Simulation summary

We ran PET-OMat-S (machine-learned potential) on PtNiSi (F-43m, no. 216) and found that its formation energy is -0.18 eV/atom.